DFT results

RbYTe2 (No. 194) was studied in r2SCAN, where its volumetric mass density equals 4.74 g/cm³, its energy relative to competing phases equals -127 meV/atom and its cohesion energy equals 4.01 eV per atom.